rev-vdW-DF2 run on bare rutile SnO2(110), ordered monolayer of the thiol C6HF5S (R-SH → RS* + H*, R = pentafluorophenyl, H* on a surface anion), 2.33 molecules per nm², 1 per cell (remark: sensitive to the slab's thickness) finished: avg. no. of bonds to substrate = 1 per molecule, adsorbate–surface S–Sn bond length = 2.52 Å
ωB97X-D3(BJ) run on transition state of the gas-phase silylation Rh(hfac)(CO)2 + SiH2Cl2 → Rh(SiHCl2)(CO)2 + Hhfac, singlet path, step 2 of 2; Hhfac: hexafluoroacetylacetone (enol), hfac: hexafluoroacetylacetonate finished: absolute frequency of the imaginary mode = 88 cm-1, Rh···H separation in the additional bonding contact between the reactants = 1.51 Å, MBO of the extra Rh–H bond between the two reactants = 0.82, net Hirshfeld charge on the first reactant moiety = 0.05 e
rev-vdW-DF2 run on clean Al(111), ordered monolayer of the thiol C4H10S (R-SH → RS* + ½ H2, R = butyl), 3.63 molecules per nm², 1 per cell finished: number of tail bonds in the gauche conformation = 0 per cell, avg. no. of bonds to substrate = 2 per molecule, average length of the bonds between the molecule's sulfur and surface aluminum = 2.45 Å
PBEsol ΔSCF on r2SCAN+rVV10 geometries run on GaN(10-10), with one F on each top Ga and one H on each top N, N atom (in C8H25HfN4; bonded to 2 C and Hf; one of 3 alike) of reacted Hf(NMe2)4 (turned into C8H25HfN4 (with H from the slab, on F)), coverage 1.01 per nm² (remark: its lab check passed, but had no case like this; other products may be lower) finished: EB(N 1s) (adsorbate-free surface E_vac = 0, calibrated to one experimental line) = 403.74 eV, N 1s BE shift from the substrate signal = -0.09 eV